Computed values

crystal; space group; system; theory; substitutional energy [eV]
TaNb₃N₄; Cm; C-on-N substitution (CN) (next to 6 Nb), 1 of 12 replaced; r2SCAN meta-GGA; 1.94